With r²SCAN+U, we obtain for a (001)-oriented surface of TaNiYCaO$_6$ [P2$_1$] (against: GaAs) (remark: from the mean of two faces 1.5 eV apart; about 1.6 eV more on a face of like energy) a semilocal ionisation energy of 5.46 eV and a semilocal electron affinity of 1.40 eV.
Calculations on a (110)-oriented surface of actinium oxide (Ac$_2$O$_3$) [Ia-3] with r²SCAN+rVV10 yield a surface energy of 1.00 J/m2.